Calculations on BaSc2Te4 (Pnma, no. 62) with r²SCAN+rVV10 yield a shear modulus of 27 GPa and a Young's modulus of 68 GPa. With HSE06 hybrid DFT, we obtain for FeUO4 (Pbcn, no. 60) a calculated band gap of 3.15 eV. Calculations on chalcopyrite ZnSiP2 (I-42d) with a learned potential, quasi-harmonic to first order, on a structure that the potential relaxed and DFT didn't yield a thermal expansion along c at 300 K by a learned potential of 2.4 10⁻⁶/K. Experiment gives ZnSiP2 (I-42d) a linear thermal expansion coefficient of 3.5 10⁻⁶/K (along c, 300 to 1400 K). Calculations on Ti2NbAl (Cmcm) with r2SCAN meta-GGA yield a bulk modulus of 134 GPa. With r2SCAN meta-GGA, we obtain for Zn3MnS4 (P-4m2, no. 115) a net moment of 0.00 μB/atom. With r2SCAN meta-GGA, we obtain for ScTaC (P-3m1, no. 164) a volume of 15.4 Å³/atom. With GGA-PBEsol, we obtain for CuTi4Se8(0001) (P-3m1, no. 164) a work function of 4.75 eV. Calculations on KAuO2(021) (Pmmm, no. 47) with r2SCAN meta-GGA yield a surface energy of 0.32 J/m2. Calculations on Y3RuGe2 (Pnma, no. 62) with r2SCAN meta-GGA yield a volume of 23.0 Å³/atom. With r2SCAN meta-GGA, we obtain for Ag4TeSe2 (P1, no. 1) a calculated band gap of 0.49 eV. With r²SCAN+rVV10, we obtain for KBaP3O9 (P-1) an energy of formation of -2.66 eV/atom. Calculations on MnOs (P-6m2, no. 187) (j: 0.9, double counting: fixed, bands: r2scan, kelvin: 600) with r²SCAN+DMFT at 600 K with J = 0.9 eV and a fixed double counting, paramagnetic yield a paramagnet's gap by DMFT of 0.0 eV, a paramagnet's largest lasting local moment along one axis by DMFT of 1.44 μB and a largest instantaneous local moment along one axis by DMFT of 2.62 μB.